Task: estimate the DFT (r2SCAN) result for a (001)-oriented surface of orthorhombic Cr6Rh5Pt intermetallic (#71) (16.7 Å film) (remark: doubtful).
Answer: work function 4.65 eV

Task: estimate the HLE17 result for a (001) film of LaCuIn2 (about 11 Å thick (on the ordered crystal's own axes), with Cd for the outermost In).
Answer: work function 4.16 eV

Q: What does DFT (r2SCAN) give for a (100)-oriented surface of monoclinic CoPd2 intermetallic (#12) (9.7 Å film)?
A: The work function is 4.57 eV.

Q: What does DFT (LDA) give for a (11-20)-oriented surface of hexagonal RhZn2Ga intermetallic (#194) (10.4 Å film)?
A: The work function is 4.49 eV.

Q: What does WC give for a (001)-oriented surface of orthorhombic YCoAl2 intermetallic (#63) (14.0 Å film)?
A: The work function is 3.80 eV.

Task: estimate the vdW-DF-cx result for the (100) surface of Ba2LaRh (P4/nmm) (12.3 Å film).
Answer: work function 0.94 eV

Q: What does r²SCAN+rVV10 give for a (010)-oriented surface of orthorhombic LuNi intermetallic (#62) (6.0 Å film)?
A: The work function is 3.81 eV.

Task: estimate the hybrid DFT (HSE06) result for a (101) film of Y3Rh2Sn (about 10 Å thick (on the ordered crystal's own axes), with Ir for the outermost Rh).
Answer: work function 3.16 eV

Task: estimate the DFT (r2SCAN) result for a (101)-oriented surface of tetragonal palladium germanide (Pd2Ge) (#139) (13.3 Å film).
Answer: work function 4.52 eV

Q: What does HSE12 give for a (10-11)-oriented surface of rhombohedral Ta7V6 intermetallic (#166) (8.6 Å film)?
A: The work function is 4.10 eV.

Q: What does hybrid DFT (HSE06) give for the (101) surface of Zr3Fe2Rh (P4/mmm) (12.0 Å film)?
A: The work function is 3.57 eV.

Task: estimate the DFT (PBEsol) result for a (110)-oriented surface of monoclinic Nb2W6Mo3 intermetallic (#12) (8.8 Å film).
Answer: work function 4.45 eV